Computed values

formula & case & functional & remark & s-orbital spin population in the atom's PAW sphere [electrons] & α minus β p-electron population in the atom's PAW sphere [electrons] & spin-up minus spin-down d occupation in the atom's PAW sphere [electrons] \\
\hline
glassy InGaZnO4 & In atom (neighbours O at 2.10, 2.10, 2.16, 2.17, 2.21 and 2.45 Å; nearest metal Ga at 3.06 Å; 5.3 Å from the defect) at an O vacancy with one H 4.1 Å away (charge 0; as H on metal; the missing O was bonded to 2 In, 1 Ga and 1 Zn; the metals nearest to the vacant site are In at 1.9 Å, In at 2.1 Å, Zn at 2.2 Å, Ga at 3.3 Å and Ga at 3.4 Å) & r2SCAN & a learned potential made the glass; it may ionize in a larger cell; this form is never the stable one in HSE06 & 0.004 & 0.001 & 0.001 \\
amorphous InGaZnO_x (In/Ga/Zn molar ratio 2/3/1) & In atom (neighbours O at 2.09, 2.10, 2.10 and 2.25 Å; nearest metal Ga at 3.21 Å; 2.03 Å from the defect) with the most spin in its sphere at an O vacancy with one H 3.3 Å away (charge 0; as H on metal; the missing O was bonded to 2 In, 1 Ga and 1 Zn; the metals nearest to the vacant site are In at 1.9 Å, In at 2.0 Å, In at 2.6 Å, In at 2.8 Å and Ga at 3.4 Å) & HSE06 on r²SCAN geometries & a learned potential made the glass; this form is never the stable one in HSE06 & 0.073 & 0.036 & 0.014 \\
amorphous Ga-Zn oxide (Ga:Zn = 5:1) & Ga atom (neighbours O at 1.80, 1.81 and 1.86 Å; nearest metal Ga at 2.62 Å; 1.92 Å from the defect) with the most spin in its sphere at an O vacancy holding one H (charge 0; as H on metal; the missing O was bonded to 2 Ga and 1 Zn; nearest metals Ga at 1.6 Å, Ga at 1.9 Å, Zn at 2.3 Å, Ga at 3.0 Å and Ga at 3.3 Å) & r2SCAN & a learned potential made the glass; this form is never the stable one in HSE06 & 0.072 & 0.099 & 0.013 \\
amorphous InGaZnO_x (In/Ga/Zn molar ratio 1/3/6) & In atom (neighbours O at 2.08, 2.21, 2.25, 2.26 and 2.53 Å; nearest metal Zn at 2.81 Å; 1.16 Å from the defect) with the most spin in its sphere at an O vacancy with one H 2.8 Å away (charge 0; as H on metal; the missing O was bonded to 2 In, 1 Ga and 1 Zn; the metals nearest to the vacant site are In at 1.2 Å, Zn at 1.9 Å, Ga at 2.5 Å, In at 3.2 Å and Zn at 3.4 Å) & LAK on r²SCAN geometries & a learned potential made the glass; it may ionize in a larger cell; this form is never the stable one in HSE06 & 0.142 & 0.071 & 0.001 \\